Computed values

collision theory for hard spheres 5 Å across run on gas-phase abstraction reaction of WCl5 with SiH3 to give WCl4 and SiH3Cl (remark: not checked against measurements; no saddle was found, and the real rate may be far lower) finished: log10 of an upper limit on the rate constant (cm³ molecule⁻¹ s⁻¹) at 100 °C in the high-pressure limit = -9.4, log10 of an upper limit on the rate constant (cm³ molecule⁻¹ s⁻¹) at 200 °C in the high-pressure limit = -9.3, log10 of an upper limit on the rate constant (cm³ molecule⁻¹ s⁻¹) at 300 °C in the high-pressure limit = -9.3, log10 of an upper limit on the rate constant (cm³ molecule⁻¹ s⁻¹) at 400 °C in the high-pressure limit = -9.3
collision-limit rate theory on r2SCAN-D4//ωB97X-D3(BJ) run on gas-phase protolysis Pt(acac)2 + CH3OH → Pt(CH3O)(acac) + Hacac, Hacac: acetylacetone (enol), acac: acetylacetonate (remark: the same calculation in ωB97M-V missed its lab check on rates; no saddle was found, and the real rate may be far lower) finished: log10 of an upper limit on the rate constant (cm³ molecule⁻¹ s⁻¹) at 100 °C in the high-pressure limit = -34.0, log10 of an upper limit on the rate constant (cm³ molecule⁻¹ s⁻¹) at 200 °C in the high-pressure limit = -28.2, log10 of an upper limit on the rate constant (cm³ molecule⁻¹ s⁻¹) at 300 °C in the high-pressure limit = -24.3, log10 of an upper limit on the rate constant (cm³ molecule⁻¹ s⁻¹) at 400 °C in the high-pressure limit = -21.7